Computed values

Calculations on BaAl4 (I4/mmm) (+1.5% biaxial strain in the (001) plane) with vdW-DF-C09 (remark: without LO-TO splitting) yield an ω<sub>max</sub>(Γ) of 344 1/cm.
With PET-OMAD-S (machine-learned potential), we obtain for Y4AlP5 (I4/m) (remark: without LO-TO splitting) an ω<sub>max</sub>(Γ) of 318 1/cm.
Calculations on As1 Ga1 Rh5 (P4/mmm, #123) with PET-OMat-S (machine-learned potential) (remark: without LO-TO splitting) yield an ω<sub>max</sub>(Γ) of 254 1/cm.
With MACE-MPA-0+D3(BJ) (machine-learned potential), we obtain for C18H8N4O2 (P21/c) (at 4 GPa) (remark: without LO-TO splitting) an ω<sub>max</sub>(Γ) of 3246 1/cm.
With MACE-MPA-0 (machine-learned potential), we obtain for Hf3 N4 Zr2 (C2/m, #12) (remark: without LO-TO splitting) an ω<sub>max</sub>(Γ) of 488 1/cm.
With DFT (PBEsol), we obtain for Cu1 Ga1 Pd2 (P4/mmm, #123) (remark: without LO-TO splitting) an ω<sub>max</sub>(Γ) of 232 1/cm.
With HSE06 hybrid DFT, we obtain for Ni3Mo2Al (P4/mmm) (remark: without LO-TO splitting) an ω<sub>max</sub>(Γ) of 341 1/cm.
With PET-OMAD-S (machine-learned potential), we obtain for Ag1 Al4 Na2 Pd3 (P-4m2, #115) (remark: doubtful: it relaxed to a cell whose proportions differ from the given one's by over 8%; without LO-TO splitting) an ω<sub>max</sub>(Γ) of 323 1/cm.